formula, symmetry, theory, shear modulus [GPa], Young's modulus [GPa]
Mn3WNb12, "Fm-3, no. 202", r2SCAN, 76, 197